Computed values

crystal, symmetry, method, result, observed
alpha-tantalum hemicarbide, "P-3m1, trigonal", r²SCAN, calculated density 14.99 g cm⁻³; cohesive energy 8.54 eV per atom; density of states at the Fermi level 0.21 per eV per atom, density 15.04 g/cm³ (X-ray); Ta2C (hexagonal): cohesive energy 8.58 eV per atom (atomization energy from thermochemical data at 298 K)
trigonal magnesium nitride (Mg10N), "P-3m1, trigonal", r²SCAN, calculated density 1.89 g cm⁻³; decomposition energy (negative if stable) 37 meV atom⁻¹; cohesive energy 2.16 eV per atom; density of states at the Fermi level 0.28 per eV per atom, -